DFT results

## monoclinic Ca2ScTaO6 (P21/c, monoclinic), (11-3) slab
DFT-PBEsol results
surface energy per unit area: 1.33 J m⁻²

## tetragonal Ag16PbMg7Ge8O32 (I-4, tetragonal), (100) slab
DFT-r2SCAN results
remark: perhaps lowered by a distortion
surface energy per unit area: 1.28 J m⁻²

## Ti3Si4 (Cmcm), (001) surface
DFT-r2SCAN results
surface energy per unit area: 1.21 J m⁻²

## alpha-gallium germanium telluride, (0001) slab
r²SCAN+rVV10 results
surface energy per unit area: 0.13 J m⁻²

## cubic Gd3TlO (Pm-3m, cubic), (111) slab
r²SCAN+rVV10 results
surface energy per unit area: 1.23 J m⁻²

## orthorhombic Ba3SiS5 (Pnma, orthorhombic), (010) slab
DFT-r2SCAN results
surface energy per unit area: 0.46 J m⁻²

## tetragonal Mn6AlSi (P4/mmm, tetragonal), (113) slab
DFT-r2SCAN results
surface energy per unit area: 1.99 J m⁻²

## rhombohedral Ti8O13 (R-3, rhombohedral), (11-23) slab
DFT-r2SCAN results
surface energy per unit area: 0.80 J m⁻²

## tetragonal Ti2CrRh (P4/mmm, tetragonal), (102) slab
DFT-r2SCAN results
surface energy per unit area: 2.30 J m⁻²

## cubic PbPtS (P213, cubic), (100) slab
DFT-r2SCAN results
remark: perhaps lowered by a distortion
surface energy per unit area: 0.70 J m⁻²

## triclinic HgGe2O5 (P-1, triclinic), (110) slab
DFT-r2SCAN results
surface energy per unit area: 0.50 J m⁻²

## triclinic Na6MgZr3Si2O8(PO4)4 (P1, triclinic), (01-1) slab
r²SCAN+rVV10 results
surface energy per unit area: 0.99 J m⁻²

## LaGeBO5 (P31), (11-20) surface
r²SCAN+rVV10 results
surface energy per unit area: 1.00 J m⁻²

## tetragonal NaInTe2 (I-42d, tetragonal), (211) slab
DFT-r2SCAN results
surface energy per unit area: 0.32 J m⁻²

## triclinic Sn8Ge15RuO48 (P1, triclinic), (010) slab
DFT-r2SCAN results
surface energy per unit area: 0.82 J m⁻²

## monoclinic CaCu2Sn2 (C2/m, monoclinic), (40-1) slab
DFT-r2SCAN results
surface energy per unit area: 0.65 J m⁻²

## GaAl3O6 (R-3), (10-14) surface
DFT-r2SCAN results
surface energy per unit area: 1.82 J m⁻²

## monoclinic Cu16Cd7SnSi8S32 (Cm, monoclinic), (110) slab
DFT-r2SCAN results
surface energy per unit area: 0.26 J m⁻²

## Ta5Mo4Co (P4/mmm), (110) surface
DFT-r2SCAN results
surface energy per unit area: 2.83 J m⁻²

## monoclinic Hf2WO6 (C2/m, monoclinic), (001) slab
r²SCAN+U+rVV10 results
surface energy per unit area: 1.37 J m⁻²

## orthorhombic Y2Pd5Ga5 (Pmmm, orthorhombic), (013) slab
DFT-r2SCAN results
surface energy per unit area: 1.22 J m⁻²

## tetragonal Ti2CN (P4/mmm, tetragonal), (001) slab
DFT-r2SCAN results
surface energy per unit area: 1.58 J m⁻²

## monoclinic LiMgAg3 (P21/m, monoclinic), (10-1) slab
DFT-r2SCAN results
surface energy per unit area: 0.89 J m⁻²

## CdAl4As4Se (R3m), (11-23) surface
r²SCAN+rVV10 results
remark: may be polar
surface energy per unit area: 0.97 J m⁻²

## Ca2Ni3Si5 (Ibam), (010) surface, no spin
DFT-r2SCAN results
surface energy per unit area: 1.30 J m⁻²

## hexagonal Lu2In (P63/mmc, hexagonal), (11-20) slab
r²SCAN+rVV10 results
surface energy per unit area: 1.21 J m⁻²

## hexagonal TbNiAl (P-62m, hexagonal), (20-21) slab, non-spin-polarized
DFT-r2SCAN results
surface energy per unit area: 1.47 J m⁻²

## Cu6Sn5 (C2/c), (102) surface
DFT-r2SCAN results
surface energy per unit area: 0.81 J m⁻²

## orthorhombic Y2NiInGe5 (Amm2, orthorhombic), (102) slab, non-spin-polarized
DFT-r2SCAN results
surface energy per unit area: 1.04 J m⁻²

## orthorhombic Zr2ZnN (Cmcm, orthorhombic), (150) slab
DFT-r2SCAN results
surface energy per unit area: 1.62 J m⁻²

## triclinic Cu2ZnSnTe2Se2 (P1, triclinic), (011) slab
DFT-r2SCAN results
surface energy per unit area: 0.37 J m⁻²

## tetragonal ZnMo8O10 (I41md, tetragonal), (110) slab
r²SCAN+rVV10 results
surface energy per unit area: 2.52 J m⁻²